Calculated properties

* Hg3SO6 (space group P3121): r2SCAN+D3(BJ) (remark: doubtful) calculated band gap 1.0 eV
* ZrNb4N5 (space group Immm): revPBE density of states within about 0.2 eV of the Fermi level 0.363 states/eV per atom
* In2NAs (space group P-4m2): DFT-r2SCAN shear modulus (Hill average) 33.53 GPa, Young's modulus (Hill average) 89.14 GPa, elastic constant C11 143.3 GPa, elastic constant C12 59.25 GPa, elastic constant C13 72.05 GPa, elastic constant C33 98.43 GPa
* Ga1 O10 Sb4 V1 (space group Cm, No. 8): PET-OMat-S (machine-learned potential) volume 15 Å³/atom
* Sn2S3Se (space group Cm), -0.75% biaxial strain in the (100) plane: PBE+D3(BJ) (remark: without LO-TO splitting) highest zone-center phonon 324 cm-1
* Ga1 Si1 Zn2 (space group Fm-3m, No. 225), at 12 GPa: DFT-PBEsol calculated band gap 0.0 eV
* O4 Ti1 W1 (space group Cmmm, No. 65), +1% biaxial strain in the (010) plane: DFT-r2SCAN longest distance from O to its first shell of neighbours 2.020 Å, strain normal to the (010) plane -0.441 %
* B2 NaCl (space group Pm-3m): DFT-PBEsol hole mass (harmonic mean over directions) 1.280 m_e